{"formula": "LaIrSe₂S", "sg": "Pnma", "xc": "HSE06 hybrid DFT", "calculated smallest direct band-gap energy E_g,dir [eV]": 1.11}
{"formula": "Na3Lu2Nb3O12", "sg": "Ia-3d", "xc": "HSE06 hybrid DFT", "E_form [eV/atom]": -2.8}
{"formula": "Eu₄N₂HBr", "sg": "R-3m", "xc": "r2SCAN meta-GGA", "remark": "the magnetic order is undecided", "max. atomic moment [μ_B]": 6.65, "μ_0M_s [T]": 2.06, "absolute DOS spin polarization at E_F [%]": 100, "FM stabilisation energy against the most favourable competing order [meV per magnetic atom]": 1}
{"formula": "ordered Li₄Sn₀.₅Si₀.₅", "sg": "C2/m", "xc": "r2SCAN meta-GGA", "E_form [eV/atom]": -0.3}